DFT results

When Ni₇GeO₁₂ (P1, #1) is calculated with r2SCAN+DMFT at 600 K with no U on the anions, the E(α = 5 μm⁻¹) in DMFT (insulator) is 0.8 eV, the solar absorptance α_s of a 200 nm thick film (DMFT) is 91 %, the optical absorption coefficient α at λ = 633 nm (DMFT) is 26.1 per μm and the DMFT-calculated reflectivity R at λ = 633 nm is 31 %.